VMo2C2 (01-18) surface in R-3m by r²SCAN -> work function φ 4.2 eV